DFT results

At the optB88-vdW level, a Sc atom occupying a W lattice site in AlO4W (space group C2/m) (1 in 6) (remark: doubtful: it includes the strain energy of another functional's geometry) shows a substitution energy of -2.8 eV.
According to HSE06 hybrid DFT, a neutral Al-on-Co antisite in CoAl4 (space group I4/mmm) (25-atom cell) has an electronic DOS in a window of about ±0.4 eV centered on the Fermi energy of 0.289 states/eV per atom.
According to r2SCAN meta-GGA, the (10-11) surface of Ba2Ca7 (space group P-31m) (10.1 Å film) has a workfunction of 2.4 eV.
At the MS-PBEl level, a Zr atom occupying a Ta lattice site in Al2Mo4TaW (space group R-3m) (1 in 4) (remark: doubtful: it includes the strain energy of another functional's geometry) shows a substitution energy of 0.6 eV.